First-principles data

| Crystal | Symmetry | System | Method | Remark | Result |
|---|---|---|---|---|---|
| AuMnSc<sub>2</sub>C | P4/mmm | at 2 GPa | AM05 | not the ground state | density of states N(E) averaged over approximately E<sub>F</sub> ± 0.2 eV 0.765 states/eV per atom; spin polarisation of the electronic states near the Fermi level -22.13 %; largest single-site spin moment (m<sub>max</sub>) 2.496 Bohr magnetons |
| NiRuMo<sub>2</sub> | P4/mmm | - | HSE06 | - | density of states N(E) averaged over approximately E<sub>F</sub> ± 0.2 eV 0.455 states/eV per atom; Fermi-surface average of v<sub>F</sub> 6.897 10⁵ m/s; isotropic shear modulus μ (Hill approximation) 134.1 GPa; E<sub>VRH</sub> 348.9 GPa; elastic constant C<sub>11</sub> 389.8 GPa; elastic constant C<sub>12</sub> 279.6 GPa |
| Pt<sub>3</sub>TeS<sub>2</sub>Se<sub>3</sub> | Cm | -3% uniaxial strain along [010], other dimensions held | rVV10 | - | density of states N(E) averaged over approximately E<sub>F</sub> ± 0.2 eV 0.210 states/eV per atom; strain energy 10.12 meV atom⁻¹; uniaxial stress (+ tensile, − compressive) -5.091 GPa |
| Au<sub>2</sub>SrBa | P4/mmm | - | AM05 | - | density of states N(E) averaged over approximately E<sub>F</sub> ± 0.2 eV 0.751 states/eV per atom |
| VTiN | P4/nmm | - | HSE06 | - | density of states N(E) averaged over approximately E<sub>F</sub> ± 0.2 eV 0.316 states/eV per atom |
| MoTaSSe<sub>3</sub> | P3m1 | - | rev-vdW-DF2 | - | density of states N(E) averaged over approximately E<sub>F</sub> ± 0.2 eV 0.446 states/eV per atom |
| Hf2Sn | Cmmm | +2% biaxial strain in the (100) plane, other dimensions held | LDA | - | density of states N(E) averaged over approximately E<sub>F</sub> ± 0.2 eV 0.678 states/eV per atom; strain energy 13.72 meV atom⁻¹; mean in-plane stress σ<sub>∥</sub> (positive = tensile) 5.050 GPa |
| Ta<sub>2</sub>Cr<sub>2</sub>C<sub>3</sub> | C2/m | +3% biaxial strain in the (010) plane | LDA | - | density of states N(E) averaged over approximately E<sub>F</sub> ± 0.2 eV 0.495 states/eV per atom |
| Ru<sub>2</sub>Ni<sub>2</sub>Sr<sub>2</sub>Si<sub>3</sub>Ge | C2 | -0.75% biaxial strain in the (001) plane | HSE06 | - | density of states N(E) averaged over approximately E<sub>F</sub> ± 0.2 eV 0.241 states/eV per atom; strain energy 1.190 meV atom⁻¹; mean in-plane stress σ<sub>∥</sub> (positive = tensile) -1.518 GPa |
| SnHf<sub>2</sub>Sb<sub>3</sub> | P-4m2 | +1.5% biaxial strain in the (100) plane | N12 | - | density of states N(E) averaged over approximately E<sub>F</sub> ± 0.2 eV 0.347 states/eV per atom; strain energy 5.056 meV atom⁻¹; mean in-plane stress σ<sub>∥</sub> (positive = tensile) 2.436 GPa |
| cobalt cyanamide (CoCN<sub>2</sub>) | P6<sub>3</sub>/mmc | -1% biaxial strain in the (0001) plane | r²SCAN | - | density of states N(E) averaged over approximately E<sub>F</sub> ± 0.2 eV 0.329 states/eV per atom; strain energy 1.445 meV atom⁻¹; mean in-plane stress σ<sub>∥</sub> (positive = tensile) -2.650 GPa |
| PdPtSi<sub>4</sub> | P4/mmm | - | r²SCAN | - | density of states N(E) averaged over approximately E<sub>F</sub> ± 0.2 eV 0.234 states/eV per atom |
| gallium(III) hydride (GaH<sub>3</sub>) | Immm | - | LAK | - | density of states N(E) averaged over approximately E<sub>F</sub> ± 0.2 eV 0.089 states/eV per atom |
| TiHfGe<sub>4</sub> | Amm2 | +2.4% biaxial strain in the (001) plane, other dimensions held | HSE06 | - | density of states N(E) averaged over approximately E<sub>F</sub> ± 0.2 eV 0.256 states/eV per atom; strain energy 17.92 meV atom⁻¹; mean in-plane stress σ<sub>∥</sub> (positive = tensile) 6.663 GPa |
| IrCaGe<sub>2</sub> | R-3m | - | PBEsol+SOC | - | density of states N(E) averaged over approximately E<sub>F</sub> ± 0.2 eV 0.588 states/eV per atom |
| Cd<sub>2</sub>Ca<sub>3</sub>Sb<sub>4</sub> | C2/m | - | LDA | - | density of states N(E) averaged over approximately E<sub>F</sub> ± 0.2 eV 0.196 states/eV per atom |